DFT results

Formula; Space group; Theory; Shear modulus [GPa]; Young's modulus [GPa]; Poisson ratio; Density [g/cm³]; Hydrostatic bulk modulus [GPa]; Universal anisotropy index
La6Ru2RhPt; R3; r²SCAN; 16.4; 44.4; 0.36; 7.51; 51.4; 0.18